Calculated properties

When C15 TiCo2 (space group Fd-3m) (+3% biaxial strain in the (110) plane, other dimensions held) is calculated with HSE12 (remark: without LO-TO splitting), the ω_max(Γ) is 344 1/cm.